First-principles data

[r2SCAN+U] delafossite copper(I) aluminate (R-3m, rhombohedral), temperature: 300: orientation-averaged κ_ph at 300 K with all elements monoisotopic (Boltzmann transport, r2SCAN with a Hubbard U correction) = 58.66 W/(m K), 4-phonon to total scattering rate ratio τ_4ph⁻¹/τ_tot⁻¹ for heat-carrying modes (phonon BTE, r2SCAN+U, 300 K) = 10.6 %, Λ_50 (r2SCAN+U phonon BTE, 300 K) = 61.7 nm
[r2SCAN+U] Pt3ZnO7 (P2/m, monoclinic), temperature: 300: orientation-averaged κ_ph at 300 K with all elements monoisotopic (Boltzmann transport, r2SCAN with a Hubbard U correction) = 28.22 W/(m K), 4-phonon to total scattering rate ratio τ_4ph⁻¹/τ_tot⁻¹ for heat-carrying modes (phonon BTE, r2SCAN+U, 300 K) = 8.0 %, Λ_50 (r2SCAN+U phonon BTE, 300 K) = 67.1 nm
[r2SCAN+U] Cu2Ta2Nb2O11 (C2/c), temperature: 300: orientation-averaged κ_ph at 300 K with all elements monoisotopic (Boltzmann transport, r2SCAN with a Hubbard U correction) = 2.56 W/(m K), 4-phonon to total scattering rate ratio τ_4ph⁻¹/τ_tot⁻¹ for heat-carrying modes (phonon BTE, r2SCAN+U, 300 K) = 10.8 %, Λ_50 (r2SCAN+U phonon BTE, 300 K) = 6.7 nm
[r2SCAN+U] AlBe3CuO5 (R3m, rhombohedral), temperature: 300: orientation-averaged κ_ph at 300 K with all elements monoisotopic (Boltzmann transport, r2SCAN with a Hubbard U correction) = 89.47 W/(m K), 4-phonon to total scattering rate ratio τ_4ph⁻¹/τ_tot⁻¹ for heat-carrying modes (phonon BTE, r2SCAN+U, 300 K) = 5.0 %, Λ_50 (r2SCAN+U phonon BTE, 300 K) = 52.4 nm
[r2SCAN+U] Mn4Sr7O15 (I4/mmm, tetragonal) (remark: without scattering by spins): orientation-averaged κ_ph at 300 K with all elements monoisotopic (Boltzmann transport, r2SCAN with a Hubbard U correction) = 8.31 W/(m K)